Compound	Space group	Case	Theory	Density of states within about 0.2 eV of the Fermi level [states/eV per atom]	Energy relative to the unstrained cell [meV/atom]	Mean in-plane stress, positive in tension [GPa]
Ti-Ru-Rh-Al compound TiRuRhAl	F-43m, No. 216	(110) plane strained biaxially by -1.2%	DFT (LDA)	0.064	5.740	-5.781